First-principles data

1. Ba<sub>3</sub>O<sub>5</sub>C in I4/mcm: r2SCAN meta-GGA mean atoms-in-molecules (AIM) charge on Ba 1.55 e, mean atoms-in-molecules (AIM) charge on C 2.03 e, mean atoms-in-molecules (AIM) charge on O -1.34 e
2. CrSeS in P-3m1: r2SCAN+rVV10 mean atoms-in-molecules (AIM) charge on Cr 1.22 e, mean atoms-in-molecules (AIM) charge on Se -0.53 e, mean atoms-in-molecules (AIM) charge on S -0.69 e
3. Pd<sub>3</sub>Sr<sub>4</sub>P in Pmm2: r2SCAN meta-GGA mean atoms-in-molecules (AIM) charge on Sr 1.32 e, mean atoms-in-molecules (AIM) charge on Pd -1.29 e, mean atoms-in-molecules (AIM) charge on P -1.40 e
4. Fe<sub>2</sub>La<sub>3</sub>Si<sub>4</sub> in C2/m: r2SCAN meta-GGA mean atoms-in-molecules (AIM) charge on La 1.37 e, mean atoms-in-molecules (AIM) charge on Fe -0.17 e, mean atoms-in-molecules (AIM) charge on Si -0.94 e
5. AlIrU in P-62m: r2SCAN meta-GGA mean atoms-in-molecules (AIM) charge on U 1.42 e, mean atoms-in-molecules (AIM) charge on Ir -2.97 e, mean atoms-in-molecules (AIM) charge on Al 1.55 e
6. La<sub>6</sub>SiSb<sub>2</sub>S<sub>3</sub> in C2/m: r2SCAN+rVV10 mean atoms-in-molecules (AIM) charge on La 1.59 e, mean atoms-in-molecules (AIM) charge on Si -1.89 e, mean atoms-in-molecules (AIM) charge on Sb -1.62 e, mean atoms-in-molecules (AIM) charge on S -1.48 e
7. Zn<sub>5</sub>Cu<sub>2</sub>TiHf<sub>2</sub> in P4/mbm: r2SCAN meta-GGA mean atoms-in-molecules (AIM) charge on Hf 1.44 e, mean atoms-in-molecules (AIM) charge on Ti 1.10 e, mean atoms-in-molecules (AIM) charge on Cu -0.78 e, mean atoms-in-molecules (AIM) charge on Zn -0.49 e
8. ZrLi<sub>2</sub>Br<sub>6</sub> in P-31m: r2SCAN+rVV10 mean atoms-in-molecules (AIM) charge on Li 0.91 e, mean atoms-in-molecules (AIM) charge on Zr 2.28 e, mean atoms-in-molecules (AIM) charge on Br -0.68 e
9. CuVSi<sub>2</sub> in P4/nmm: r2SCAN meta-GGA mean atoms-in-molecules (AIM) charge on V 0.89 e, mean atoms-in-molecules (AIM) charge on Cu -0.22 e, mean atoms-in-molecules (AIM) charge on Si -0.34 e
10. Ra2LaPaO6 in C2/m: r2SCAN meta-GGA mean atoms-in-molecules (AIM) charge on Ra 1.61 e, mean atoms-in-molecules (AIM) charge on La 2.11 e, mean atoms-in-molecules (AIM) charge on Pa 2.89 e, mean atoms-in-molecules (AIM) charge on O -1.37 e
11. C4H6Cl4N2Zr in P21/c: r2SCAN+rVV10 mean atoms-in-molecules (AIM) charge on Zr 2.51 e, mean atoms-in-molecules (AIM) charge on C 0.54 e, mean atoms-in-molecules (AIM) charge on N -1.45 e, mean atoms-in-molecules (AIM) charge on H 0.13 e, mean atoms-in-molecules (AIM) charge on Cl -0.64 e
12. IrCoMg<sub>2</sub>P<sub>2</sub> in Ibam: r2SCAN meta-GGA mean atoms-in-molecules (AIM) charge on Mg 1.63 e, mean atoms-in-molecules (AIM) charge on Co -0.02 e, mean atoms-in-molecules (AIM) charge on Ir -0.91 e, mean atoms-in-molecules (AIM) charge on P -1.17 e
13. Ni<sub>3</sub>CeRb<sub>2</sub>S<sub>6</sub> in Fmmm: r2SCAN meta-GGA mean atoms-in-molecules (AIM) charge on Rb 0.85 e, mean atoms-in-molecules (AIM) charge on Ce 1.89 e, mean atoms-in-molecules (AIM) charge on Ni 0.51 e, mean atoms-in-molecules (AIM) charge on S -0.85 e
14. Mg<sub>5</sub>La<sub>4</sub>Sr in P4/mmm: r2SCAN meta-GGA mean atoms-in-molecules (AIM) charge on Sr 1.13 e, mean atoms-in-molecules (AIM) charge on La 0.64 e, mean atoms-in-molecules (AIM) charge on Mg -0.74 e
15. GaScTl<sub>2</sub>I<sub>6</sub> in R3: r2SCAN+rVV10 mean atoms-in-molecules (AIM) charge on Tl 0.64 e, mean atoms-in-molecules (AIM) charge on Sc 1.79 e, mean atoms-in-molecules (AIM) charge on Ga 0.58 e, mean atoms-in-molecules (AIM) charge on I -0.61 e
16. AlCu<sub>2</sub>Pt<sub>6</sub> in P4<sub>2</sub>/mnm: r2SCAN meta-GGA mean atoms-in-molecules (AIM) charge on Pt -0.51 e, mean atoms-in-molecules (AIM) charge on Cu 0.41 e, mean atoms-in-molecules (AIM) charge on Al 2.25 e
17. Ba2PtAgZn in P21/m: r2SCAN meta-GGA mean atoms-in-molecules (AIM) charge on Ba 1.15 e, mean atoms-in-molecules (AIM) charge on Pt -1.26 e, mean atoms-in-molecules (AIM) charge on Ag -0.98 e, mean atoms-in-molecules (AIM) charge on Zn -0.06 e
18. C<sub>7</sub>H<sub>15</sub>F<sub>6</sub>N<sub>2</sub>O<sub>2</sub>P in P2<sub>1</sub>: r2SCAN+rVV10 mean atoms-in-molecules (AIM) charge on C 0.47 e, mean atoms-in-molecules (AIM) charge on H 0.15 e, mean atoms-in-molecules (AIM) charge on P 3.99 e, mean atoms-in-molecules (AIM) charge on O -1.15 e, mean atoms-in-molecules (AIM) charge on N -1.13 e, mean atoms-in-molecules (AIM) charge on F -0.83 e
19. cubic double perovskite CuBiCs<sub>2</sub>Br<sub>6</sub>: r2SCAN+rVV10 mean atoms-in-molecules (AIM) charge on Cs 0.86 e, mean atoms-in-molecules (AIM) charge on Bi 1.43 e, mean atoms-in-molecules (AIM) charge on Cu 0.66 e, mean atoms-in-molecules (AIM) charge on Br -0.63 e
20. CoV<sub>2</sub>Ti<sub>8</sub> in C2/m: r2SCAN meta-GGA mean atoms-in-molecules (AIM) charge on Ti 0.49 e, mean atoms-in-molecules (AIM) charge on V -0.80 e, mean atoms-in-molecules (AIM) charge on Co -2.31 e
21. Na<sub>3</sub>MnSiO<sub>7</sub>B in P2<sub>1</sub>/m: r2SCAN+U mean atoms-in-molecules (AIM) charge on Na 0.89 e, mean atoms-in-molecules (AIM) charge on Mn 2.06 e, mean atoms-in-molecules (AIM) charge on Si 3.31 e, mean atoms-in-molecules (AIM) charge on B 2.39 e, mean atoms-in-molecules (AIM) charge on O -1.49 e
22. LaCuSiN in P4/nmm: r2SCAN meta-GGA mean atoms-in-molecules (AIM) charge on La 1.75 e, mean atoms-in-molecules (AIM) charge on Cu -0.33 e, mean atoms-in-molecules (AIM) charge on Si 0.64 e, mean atoms-in-molecules (AIM) charge on N -2.06 e
23. CeCaN<sub>2</sub> in I4<sub>1</sub>/amd: r2SCAN meta-GGA mean atoms-in-molecules (AIM) charge on Ca 1.46 e, mean atoms-in-molecules (AIM) charge on Ce 1.97 e, mean atoms-in-molecules (AIM) charge on N -1.72 e
24. PdPtSi in P-62m: r2SCAN meta-GGA mean atoms-in-molecules (AIM) charge on Pd -0.12 e, mean atoms-in-molecules (AIM) charge on Pt -1.13 e, mean atoms-in-molecules (AIM) charge on Si 1.25 e
25. Te<sub>2</sub>O<sub>3</sub>F<sub>2</sub> in P-1: r2SCAN+rVV10 mean atoms-in-molecules (AIM) charge on Te 2.56 e, mean atoms-in-molecules (AIM) charge on O -1.21 e, mean atoms-in-molecules (AIM) charge on F -0.74 e
26. RbLiSnO2 in C2/m: r2SCAN+rVV10 mean atoms-in-molecules (AIM) charge on Rb 0.82 e, mean atoms-in-molecules (AIM) charge on Li 0.87 e, mean atoms-in-molecules (AIM) charge on Sn 1.19 e, mean atoms-in-molecules (AIM) charge on O -1.44 e
27. Ir<sub>2</sub>LaSi<sub>2</sub> in P4/nmm: r2SCAN meta-GGA mean atoms-in-molecules (AIM) charge on La 1.61 e, mean atoms-in-molecules (AIM) charge on Ir -1.65 e, mean atoms-in-molecules (AIM) charge on Si 0.84 e
28. MgZr2Ge2 in P4/mbm: r2SCAN meta-GGA mean atoms-in-molecules (AIM) charge on Mg 1.43 e, mean atoms-in-molecules (AIM) charge on Zr 1.25 e, mean atoms-in-molecules (AIM) charge on Ge -1.97 e
29. GaIr<sub>2</sub>Mg<sub>3</sub> in Fd-3m: r2SCAN meta-GGA mean atoms-in-molecules (AIM) charge on Mg 1.53 e, mean atoms-in-molecules (AIM) charge on Ir -2.51 e, mean atoms-in-molecules (AIM) charge on Ga 0.43 e
30. Co2NiSi in I-4m2: r2SCAN meta-GGA mean atoms-in-molecules (AIM) charge on Co -0.02 e, mean atoms-in-molecules (AIM) charge on Ni -0.24 e, mean atoms-in-molecules (AIM) charge on Si 0.29 e
31. Rh<sub>5</sub>Dy<sub>8</sub>C<sub>12</sub> in C2/m: r2SCAN meta-GGA mean atoms-in-molecules (AIM) charge on Dy 1.76 e, mean atoms-in-molecules (AIM) charge on Rh -0.58 e, mean atoms-in-molecules (AIM) charge on C -0.93 e
32. RuLa<sub>2</sub>Si<sub>3</sub> in Fmmm: r2SCAN meta-GGA mean atoms-in-molecules (AIM) charge on La 1.51 e, mean atoms-in-molecules (AIM) charge on Ru -1.19 e, mean atoms-in-molecules (AIM) charge on Si -0.61 e